## Co at the Σ9 (221)[1-10] symmetric tilt grain boundary in fcc Cu, substituting for Cu, 5.21 solute atoms per nm²
r2SCAN results
remark: the solute's site lies off the boundary plane
shortest Co-Cu distance: 2.45 Å
shortest Co-Co distance: 2.53 Å
Bader charge of the Co solute: 0.15 e
expansion normal to the boundary, relative to the clean one: 0.01 Å
magnetic moment of the Co solute: 1.79 μB